First-principles data

| Crystal | Space group | Method | Interband ε2 at 3 eV | Interband ε2 at 5 eV |
|---|---|---|---|---|
| NbRh2Zn | Pmmn | DFT-r2SCAN | 26 | 11 |